Calculated properties

We ran LDA on a (110)-oriented Hf3RuPd2 surface (P4/mmm) (9.0 Å thick layer) and found that its theoretical band gap is 0.00 eV.

We ran HLE17 on a Sr-on-Ba substitution (site 1 of 2) in NaBa3Ru2O9 (P-3m1) (site fraction 1/6) and found that its density of electronic states g(E) within roughly 0.4 eV on either side of the Fermi level is 0.709 states/eV per atom.

We ran PBEsol on a (100)-oriented TiRuAgAl surface (I-4m2) (7.5 Å thick layer) and found that its E_vac − E_F is 4.25 eV.

We ran r2SCAN+D4 on a neutral Cl vacancy in Li2HOCl (P4mm) (40-atom cell) and found that its net spin magnetisation per cell is 1 Bohr magnetons and its highest spin moment of any atom is 0.024 Bohr magnetons.

We ran PBEsol+D3(BJ) on a La-on-Ba substitution in BaCuGe3 (I4mm) (site fraction 1/5) (remark: doubtful: it includes the strain energy of another functional's geometry) and found that its substitution energy is -0.33 eV.

We ran PBEsol on neutral antisite Ir on the Al sublattice (11-fold site) in HfIrAl5 (P4/mmm) (56-atom cell, chemical potentials of the pure elements) and found that its defect formation energy is -0.24 eV.

We ran PBEsol on a Ta-on-Nb substitution in Nb2Ru6B (Fm-3m) (site fraction 1/8) and found that its substitution energy is -0.20 eV.

When a Ba-on-Ca substitution in CaNi2P2O8 (R-3) (site fraction 1/4) is calculated with SCAN+rVV10, the theoretical widest band gap in the vicinity of the Fermi level is 3.337 eV and the theoretical gap between the highest occupied and lowest unoccupied levels is 3.337 eV.

We ran HISS on a Hg-on-Al substitution (site 2 of 3) in In4Al3P3As4 (Cm) (site fraction 1/9) (remark: doubtful) and found that its net spin magnetisation per cell is 0.000 Bohr magnetons and its highest spin moment of any atom is 0.050 Bohr magnetons.

When a (110)-oriented TiV2Mo surface (Fm-3m) (4.3 Å thick layer) is calculated with PBEsol, the surface energy γ is 2.45 J/m2.

When Hf4Ag3PdCu4 (I4mm) is calculated with MACE-MPA-0 (machine-learned potential), the ΔH_f is -0.18 eV/atom.

We ran HSE06 on the (11-20) surface of YCuSi (P63/mmc) (8.2 Å film) and found that its density of electronic states g(E) within roughly 0.2 eV on either side of the Fermi level is 0.244 states/eV per atom.

We ran PBEsol on the (110) surface of MoRh4 (I4/m) (8.5 Å film) and found that its density of electronic states g(E) within roughly 0.2 eV on either side of the Fermi level is 1.265 states/eV per atom.

We ran r2SCAN on a Ni-on-Fe substitution (site 2 of 2) in Fe4Pt5Pd (P4/mmm) (with 25% nickel) and found that its unit-cell parameter a is 2.729 angstrom, its unit-cell parameter c is 18.83 angstrom, its average bond length at the dopant site (12 nearest neighbors) is 2.670 angstrom and its per-atom volume change ΔV/V_0 is -1.068 %.

When ordered MgHf0.75Zr0.25Ni2 (I4/mmm) is calculated with PET-OMat-S (machine-learned potential), the V/N is 15.1 A^3/atom.

We ran r2SCAN on HfNbTi3C5 (R3m) and found that its unit-cell parameter a is 3.135 angstrom and its unit-cell parameter c is 38.22 angstrom.